Simulation summary

cubic CsSnCl3 in Pm-3m; a fit to the RPA's screening (on r²SCAN's bands); inverse range of the screening 1.09 Å⁻¹
CaMg9O10 in Pmmm; a fit to the RPA's screening (on r²SCAN's bands); inverse range of the screening 1.44 Å⁻¹
Mg2SnS4 in I-42m; a fit to the RPA's screening (on r²SCAN's bands); inverse range of the screening 1.18 Å⁻¹
Tl4SnS4 in P-42_1c; a fit to the RPA's screening (on r²SCAN's bands); inverse range of the screening 1.15 Å⁻¹
Cs2GeXeF6 in I4/mmm; a fit to the RPA's screening (on r²SCAN's bands); inverse range of the screening 1.32 Å⁻¹
LiAlTe2 in I-42d; a fit to the RPA's screening (on r²SCAN's bands); inverse range of the screening 1.11 Å⁻¹
Mg2AlTaO6 in R3; a fit to the RPA's screening (on r²SCAN's bands); inverse range of the screening 1.45 Å⁻¹
demicheleite-(I) (BiSI); a fit to the RPA's screening (on r²SCAN's bands); inverse range of the screening 1.19 Å⁻¹